[r2SCAN] YBiNb2O8 (C2) (remark: without LO-TO splitting): highest zone-center phonon frequency = 791 cm-1
[r2SCAN+rVV10] AuNaTe (P21/m, #11) (remark: without LO-TO splitting): highest zone-center phonon frequency = 194 cm-1
[r2SCAN] AlO2Tl (R32, #155) (remark: without LO-TO splitting): highest zone-center phonon frequency = 875 cm-1
[r2SCAN] Br6Cu3Ho (R3, #146) (remark: without LO-TO splitting): highest zone-center phonon frequency = 234 cm-1
[r2SCAN+D4] C2N4Ti (Pbcn, #60) (remark: without LO-TO splitting): highest zone-center phonon frequency = 2273 cm-1
[r2SCAN] F6GaLu (P21/c, #14) (remark: without LO-TO splitting): highest zone-center phonon frequency = 642 cm-1
[HSE06] B3Ba2FS6 (P-6c2, #188) (remark: without LO-TO splitting): highest zone-center phonon frequency = 956 cm-1
[r2SCAN+rVV10] Ba4PtSe3 (Pm-3m, #221) (remark: without LO-TO splitting): highest zone-center phonon frequency = 130 cm-1
[r2SCAN] BaBe2(PO4)2 (C2/c) (remark: without LO-TO splitting): highest zone-center phonon frequency = 1196 cm-1
[r2SCAN] KCuThTeS2 (Cmcm) (remark: without LO-TO splitting): highest zone-center phonon frequency = 276 cm-1
[PBEsol] NaAlF4 (sodium tetrafluoroaluminate) (C2, #5) (remark: without LO-TO splitting): highest zone-center phonon frequency = 676 cm-1
[r2SCAN] MoO8V2 (Cm, #8) (remark: without LO-TO splitting): highest zone-center phonon frequency = 1037 cm-1